Computed values

| Crystal | Symmetry | Case | Theory | Remark | Result |
|---|---|---|---|---|---|
| aluminum arsenide | - | Al-on-As antisite defect, M_tot = 2 μ_B at q = 0, M_tot = 1 μ_B at q = -1 | r²SCAN + one-dimensional multiphonon theory with HSE06 coupling | from an extrapolated curve; other routes probably dominate; such values missed their lab check badly, and real capture can be far faster | σn (direct multiphonon, 300 K, q = 0) 1.8e-20 cm²; σp (direct multiphonon, 300 K, q = -1) 8.3e-20 cm² |
| HfZrO4 | Pc | Mg on Hf's site next to a vacancy of O, on the O site with 2 Hf + 2 Zr neighbours at a mean 2.19 Å, net spin 1 μB at charge -1 and 0 μB at charge -2, in a metastable form at charge -1 | DD-r²SCAN + one-dimensional multiphonon theory with HSE06 coupling | depends on where the coupling is taken; such values missed their lab check badly, and real capture can be far faster | σn (direct multiphonon, 300 K, q = -1) 3e-18 cm² |
| zinc-blende boron nitride | - | Mn replacing B, M_tot = 4 μ_B at q = 0, M_tot = 5 μ_B at q = -1 | DD-r²SCAN + one-dimensional multiphonon theory with HSE06 coupling | from an extrapolated curve; other routes probably dominate; such values missed their lab check badly, and real capture can be far faster | σp (direct multiphonon, 300 K, q = -1) 2.2e-24 cm² |
| alpha-quartz GeO2 | P3121 | S on O's site, net spin 1 μB at charge +1 and 0 μB at charge 0 | r²SCAN + one-dimensional multiphonon theory with HSE06 coupling | the same atoms are lower as another defect; such values missed their lab check badly, and real capture can be far faster | σp (direct multiphonon, 300 K, q = 0) 3.1e-16 cm² |
| aluminum nitride | - | H in an interstitial position neighboring B replacing Al, μ_tot(q = 0) = 1 μB, μ_tot(q = -1) = 0 μB, q = -1 in a metastable atomic configuration | r²SCAN + one-dimensional multiphonon theory with HSE06 coupling | one charge is never the lowest (negative U); such values missed their lab check badly, and real capture can be far faster | σn (direct multiphonon, 300 K, q = 0) 1.1e-15 cm² |
| silicon | - | substitutional S neighboring substitutional Au, M_tot = 2 μ_B at q = +1, M_tot = 1 μ_B at q = 0 | HSE06 + one-dimensional multiphonon theory | the spin is unsure; from an extrapolated curve; other routes probably dominate; such values missed their lab check badly, and real capture can be far faster | σp (direct multiphonon, 300 K, q = 0) 5.2e-17 cm²; σp (direct multiphonon, 150 K, q = 0) 1.3e-18 cm²; σp (direct multiphonon, 450 K, q = 0) 2.6e-16 cm²; hole capture coefficient Cp at 300 K by direct multiphonon capture, initial charge state 0 8e-10 cm³/s; thermal activation energy of σp near 300 K, hole capture by the defect in charge state 0 0.12 eV |
| monoclinic gallia | - | Mo replacing Ga, Ga site with O coordination number 6 and average bond distance 2.00 Å, supercell moment 1 μB for charge +2, 2 μB for charge +1 | DD-r²SCAN + one-dimensional multiphonon theory with HSE06 coupling | the carrier changes its orbital on the way; from an extrapolated curve; other routes probably dominate; depends on where the coupling is taken; such values missed their lab check badly, and real capture can be far faster | σn (direct multiphonon, 300 K, q = +2) 7.5e-22 cm² |
| germanium | - | substitutional W, M_tot = 2 μ_B at q = 0, M_tot = 1 μ_B at q = -1 | DD-r²SCAN + one-dimensional multiphonon theory with HSE06 coupling | the spin is unsure; other routes probably dominate; such values missed their lab check badly, and real capture can be far faster | σn (direct multiphonon, 300 K, q = 0) 3.9e-20 cm² |
| β-silicon carbide | - | Ag replacing Si, M_tot = 2 μ_B at q = +1, M_tot = 3 μ_B at q = 0 | DD-r²SCAN + one-dimensional multiphonon theory with HSE06 coupling | such values missed their lab check badly, and real capture can be far faster | σp (direct multiphonon, 300 K, q = 0) 4.5e-16 cm² |
| rutile SnO2 | P42/mnm | Cr on Sn's site, net spin 2 μB at charge 0 and 3 μB at charge -1 | DD-r²SCAN + one-dimensional multiphonon theory with HSE06 coupling | other routes probably dominate; such values missed their lab check badly, and real capture can be far faster | σn (direct multiphonon, 300 K, q = 0) 3.7e-22 cm² |
| bixbyite indium sesquioxide | - | vacancy on the In sublattice neighboring Ga replacing In, at In sites with 6 O neighbors (average 2.19 Å) and 6 O neighbors (average 2.19 Å), spin moment 1 μB in the 0 charge state and 0 μB in the -1 charge state | HISS + one-dimensional multiphonon theory with HSE06 coupling | the host also self-traps holes; from an extrapolated curve; other routes probably dominate; such values missed their lab check badly, and real capture can be far faster | σp (direct multiphonon, 300 K, q = -1) 2.8e-16 cm² |
| monoclinic ZrO2 | P21/c | N on O's site, on the O site with 4 Zr neighbours at a mean 2.21 Å, net spin 1 μB at charge 0 and 0 μB at charge -1, in a metastable form at charge 0 | DD-r²SCAN + one-dimensional multiphonon theory with HSE06 coupling | one charge is never the lowest (negative U); the host also self-traps holes; other routes probably dominate; such values missed their lab check badly, and real capture can be far faster | σp (direct multiphonon, 300 K, q = -1) 6.3e-17 cm² |